First-principles data

formula  symmetry  system  functional  remark  result  experimental value
InSiSe<sub>3</sub>  #148  -  r²SCAN+rVV10  -  density 5.05 g/cm³; energy above competing phases -53 meV/atom; cohesive energy 3.73 eV/atom  -
In<sub>3</sub>Nb<sub>12</sub>Ta(101) surface  #47  -  r²SCAN  -  surface energy 2.08 J/m2  -
In<sub>2</sub>Rh<sub>2</sub>Ba<sub>3</sub>  #12  -  r²SCAN+rVV10  the magnetic order is undecided  net magnetic moment 0.09 μB/atom  -
Ca5Cu2  C2/c  -  linear response in r²SCAN  -  electron-phonon coupling λ 0.27  -
GaCo<sub>3</sub>Fe<sub>2</sub>  #189  -  r²SCAN  -  bulk modulus 176 GPa  -
Gd3FeO6  Cmc21  -  r²SCAN+rVV10  without LO-TO splitting  highest zone-center phonon frequency 656 cm-1  -
LaPN<sub>2</sub>  #15  -  r²SCAN's bands fitted to HSE06's (with spin-orbit coupling)  -  band gap of the bands used, in HSE06 with spin-orbit coupling 1.82 eV  -
Li3OCl  Pm-3m  -  DD-RSH-CAM  -  computed excess of the least direct gap over the band gap by DD-RSH-CAM 0.00 eV  -
Pd<sub>2</sub>MnZn<sub>2</sub>O<sub>8</sub>  #12  -  r²SCAN, with HSE06's ε∞  -  highest vibration at Γ, with the longitudinal shift 710 cm⁻¹; static birefringence 0.23  -
LaY3Sc4O12  Pm  -  HSE06  -  computed least direct gap 6.15 eV; computed band gap with spin-orbit coupling 6.14 eV  -
Sc<sub>4</sub>GeTe<sub>3</sub>(201) surface  #65  -  r²SCAN  -  surface energy 0.49 J/m2  -
FeTaB<sub>3</sub>  #63  -  r²SCAN+DMFT at 600 K with a fixed double counting, paramagnetic, with an assumed rate for phonons  with mostly assumed scattering  resistivity at 600 K by DMFT 76 μΩ cm  -
scheelite strontium tungstate  -  -  r²SCAN+U  -  formation energy -2.83 eV/atom  formation enthalpy = -393 kcal/mol (298 K)
NP-SnPdLa  -  -  r²SCAN  -  width of the hyperbolic range of photon energy 0.00 eV; chroma C* 5; lightness L* 74; redness a* -4; yellowness b* 3; least plasma energy over polarisations 2.65 eV  -
MoAlB MAB phase  Cmcm  -  linear response in r²SCAN  -  electron-phonon coupling λ in r2SCAN, with any correction for spin-orbit coupling 0.22  -
ZrTiN  Pmmn  -  r²SCAN, at 300 K with vibrations  -  volume at 300 K with vibrations by r2SCAN 14.57 Å³ per atom  -
IrLaCa<sub>2</sub>(031) surface  #62  -  r²SCAN+rVV10  -  surface energy 0.69 J/m2  -
Mg<sub>2</sub>BaLi<sub>2</sub>Ge<sub>2</sub>(10-11) surface  #166  -  r²SCAN+rVV10  -  surface energy 0.69 J/m2  -
V<sub>2</sub>ScO<sub>6</sub>  #8  -  r²SCANh  -  computed least direct gap 1.40 eV; density 3.38 g/cm³; energy above competing phases 54 meV/atom  -
MnFe2Ga3  Cmmm  -  r²SCAN+DMFT at 600 K with a fixed double counting  -  resistivity's change with a tenth of the assumed scattering rate 5 %; paramagnet's power factor at 600 K by DMFT 0.0 μW/(cm K²); paramagnet's electronic thermal conductivity at 600 K by DMFT 8.9 W/(m K)  -
Sc2GeSe  I41/amd  temperature: 300, mass of: Se, mass: 32.0  Boltzmann equation in r²SCAN, with Se's mass set to 32  -  mean width of the phonons, as a share of their frequency, at 300 K by the Boltzmann equation in r2SCAN, with one element's mass changed 0.51 %; share of the lattice thermal conductivity that is tunnelling between modes at 300 K by the Boltzmann equation in r2SCAN, with one element's mass changed 1.70 %; share of the heat-carrying phonons' scattering that is by four-phonon collisions at 300 K by the Boltzmann equation in r2SCAN, with one element's mass changed 9.5 %; free path beyond which half of the heat is carried at 300 K by the Boltzmann equation in r2SCAN, with one element's mass changed 40.3 nm  -
Sc(OH)3  R-3  (13-41) surface  r²SCAN  -  surface energy 1.01 J/m2  -
Ga<sub>2</sub>Au<sub>2</sub>Zn<sub>3</sub>CdS<sub>8</sub>  #1  -  r²SCAN  -  volume 21.2 Å³/atom  -
VBiCa<sub>2</sub>O<sub>6</sub>  #36  -  r²SCAN+U  -  net magnetic moment 0.00 μB/atom  -